Computed values

ZrRhZnIn in F-43m, (110) surface, 9.1 Å film
functional: DFT-r2SCAN
surface energy per unit area: 1.46 J/m2

Heusler FeCo2In in Fm-3m
functional: PBEsol+DMFT
largest lasting magnetic moment of any d shell in the paramagnetic regime: 2.677 μ_B
highest instantaneous on-site magnetic moment of the d electrons: 2.853 μ_B

monoclinic Sr2AuIn3 in Cm, No. 8, neutral Vac_Au, 24-atom supercell
functional: DFT-r2SCAN
average displacement of first-nearest-neighbor atoms away from the defect site: 0.076 angstrom
maximum host-atom displacement: 0.163 angstrom

hexagonal LaPtAs in P-6m2, No. 187
functional: vdW-DF-C09
N(E) within ~0.4 eV of E_F: 0.376 states/eV per atom

rhombohedral BaPdAg2 in R-3m, No. 166, (11-20) surface plane, t_film = 9.3 Å
functional: DFT (LDA)
N(E) within ~0.2 eV of E_F: 0.493 states/eV per atom

Ti5MoCo4 in P4/mmm, neutral Ti vacancy (site 2 of 3), 40-atom cell, from the pure elements
functional: r2SCAN+rVV10
ΔE_f: 2.79 eV

tetragonal Mg2SnSiP4 in I-4, No. 82, (100) surface plane, t_film = 5.8 Å
functional: DFT-HSE06
surface energy per unit area: 0.80 J/m2

CoNiCu3 in R3m, (11-20) surface, 5.0 Å film
functional: MACE-MPA-0 (machine-learned potential)
surface energy per unit area: 1.88 J/m2

monoclinic LaAgSeTe in P2_1/c, No. 14, neutral Se_Te, 32-atom supercell
functional: GW (G₀W₀@r2SCAN)
calculated maximum bandgap in the neighbourhood of the Fermi energy: 1.319 eV
calculated HOMO-LUMO gap: 1.319 eV

monoclinic TaAs2 in C2/m, No. 12, (010) surface plane, t_film = 5.1 Å
functional: DFT-HSE06
vacuum work function: 4.59 eV

BaAu2Al3 in C2/m
functional: DFT-r2SCAN
cell length a: 16.34 angstrom
lattice parameter b: 4.345 angstrom
c-axis length: 8.218 angstrom
density: 7.605 g/cm3
average nearest-neighbor distance: 2.710 angstrom
conventional-cell β: 113.6 deg

cubic ZrAuIn in F-43m, No. 216, (110) surface plane, t_film = 11.3 Å
functional: DFT-r2SCAN
average nearest-neighbor distance: 2.765 angstrom
separation of the film's two opposite outermost atomic planes: 9.123 angstrom
shortest interatomic distance: 2.737 angstrom

rhombohedral Co3Zn in R-3m, No. 166, (10-10) surface plane, t_film = 5.1 Å
functional: DFT-PBEsol
vacuum work function: 4.60 eV

L12 TiPd3, Si_Pd, 1/24 substitution
functional: DFT-PBEsol
ΔE_sub: 1.36 eV

orthorhombic ordered Mg0.2Zn0.8O in Immm, No. 71, Al_Zn (site 1 of 2), 1/20 substitution
functional: DFT-HSE06
remark: doubtful: it includes the strain energy of another functional's geometry
ΔE_sub: -1.97 eV

monoclinic Zr3Ir2NiZn2Ga in Cm, No. 8, Sc_Zr (site 1 of 2), 1/9 substitution
functional: vdW-DF3-opt1
N(E) within ~0.4 eV of E_F: 0.653 states/eV per atom

Hf4SiGe3 in Pm-3m
functional: PET-OMAD-S (machine-learned potential)
compression modulus: 123 GPa

RuCuAl in F-43m
functional: PBEsol+DMFT
largest lasting magnetic moment of any d shell in the paramagnetic regime: 0.191 μ_B
highest instantaneous on-site magnetic moment of the d electrons: 1.488 μ_B

trigonal Hf2Ni3CuAl2 in P3m1, No. 156, (11-20) surface plane, t_film = 10.2 Å
functional: DFT-PBEsol
N(E) within ~0.2 eV of E_F: 0.709 states/eV per atom

trigonal Ti4Cr2C3N3 in P3m1, No. 156, neutral Ti_Cr (next to 3 C and 3 N), 48-atom supercell
functional: DFT-r2SCAN
average displacement of first-nearest-neighbor atoms away from the defect site: 0.010 angstrom
maximum host-atom displacement: 0.058 angstrom

orthorhombic LuAlO3, (001) surface plane, t_film = 10.2 Å
functional: HSEsol
VBM depth below vacuum: 7.25 eV

tetragonal Sc2GaAlN4 in I-4, No. 82, neutral Vac_Al, 32-atom supercell
functional: DFT-HSE06
remark: doubtful: the k-mesh, or the interpolation on it, may be too coarse
net spin magnetization integrated over the cell: 0.500 μ_B
maximum atom-resolved spin moment: 0.093 μ_B

tetragonal CdS in P4_2/mnm, No. 136, (100) surface plane, t_film = 10.6 Å
functional: DFT (LDA)
electron affinity: 4.83 eV
experiment: CdS (P63mc): electron affinity 4.5 eV (approximate value)

stannite Cu2ZnGeSe4 in I-42m, No. 121, Sb_Zn, 1/4 substitution
functional: PET-OMat-S+D3(BJ) (machine-learned potential)
ΔE_sub: 2.26 eV